With hybrid DFT (HSE06), we obtain for tetragonal AlNiRuNb (I-4m2) a density of states within about 0.2 eV of the Fermi level of 0.109 states/eV per atom.
With optB88-vdW, we obtain for W3Rh5 (Amm2) a density of states within about 0.2 eV of the Fermi level of 0.801 states/eV per atom.
With DFT-PBEsol, we obtain for NbTi3 (I4/mmm) a density of states within about 0.2 eV of the Fermi level of 1.610 states/eV per atom, a mean Fermi velocity of 2.312 10⁵ m/s, a shear modulus (Hill average) of 25.00 GPa, a Young's modulus (Hill average) of 70.52 GPa, an elastic constant C11 of 139.7 GPa and an elastic constant C12 of 126.0 GPa.
With MS1, we obtain for cubic AlTi7N2 (Fm-3m) a density of states within about 0.2 eV of the Fermi level of 1.012 states/eV per atom.